Computed values

Within r2SCAN+rVV10, Ge(110), with one H on each top Ge atom, after replacing 4.4 H per nm² by Cl (1.36 nm² cell) (remark: from a provisional projection) is found to have an initial-state average ICOHP of the back bonds to Ge left unbroken, for surface Ge that gains 1 added Cl neighbours of -5.32 eV and an average back-bond ICOHP to Ge after surface modification (unbroken bonds, surface Ge with 1 added Cl) of -5.36 eV.